HRbS₂V₂ in P4/mmm, No. 123 was studied in DFT-HSE06, where its formation energy per atom equals -1.28 eV per atom.

Pd₂SnU in I4/mmm, No. 139 was studied in DFT-r2SCAN, where its formation energy per atom equals -0.57 eV per atom.

IrAu4Zn5 in P2/m was studied in DFT-r2SCAN, where its atomic volume equals 15.3 Å^3/atom.

Within r²SCAN+U, F₁₉Mn₄Rb₈ in P4mm, No. 99 is found to have a calculated density of 3.58 g/cm^3 and an E_hull (compound itself excluded from the hull) of 27 meV/atom.

TlMn3O6 in C2/m was studied in r²SCAN+rVV10, where its calculated density equals 5.50 g/cm^3, its E_hull (compound itself excluded from the hull) equals 54 meV/atom and its E_coh equals 4.86 eV per atom.

Within DFT-r2SCAN, Be₂RuSi in Fm3̄m, No. 225 is found to have a formation energy per atom of -0.02 eV per atom.

Within DFT-r2SCAN, Gd6TeO12 in R-3 is found to have an atomic volume of 14.2 Å^3/atom.

Mg₃N₅SnTa in C2/m, No. 12 was studied in DFT-HSE06, where its theoretical direct gap Eg^dir equals 2.50 eV.